Computed values

Crystal, Space group, System, Theory, Energy relative to the unstrained cell [meV/atom], "Mean in-plane stress, positive in tension [GPa]"
GaAl5PAs5, P3m1, -1.2% biaxial strain in the (0001) plane, r2SCAN, 3.745, -2.266
Cd5SeTe4, R3m, (0001) in-plane biaxial strain of -1%, PBEsol, 1.537, -0.753